Within PBEsol on HSE06 geometries, Cd on Ga's site next to F on N's site in wurtzite GaN [P63mc] (charge 0, spin 1/2, about C1 symmetry, nucleus: Cd with 3 N at 2.15 to 2.18 Å and 1 F at 2.36 Å, part of the defect, 3.13 Å from the atom with the most spin) (remark: this charge is never the stable one; the isotropic part lacks core polarization) is found to have an A_iso(¹¹¹Cd) of -594 MHz and an axial part (A∥ − a_iso)/2 of the cadmium-111 hyperfine interaction of -31.3 MHz.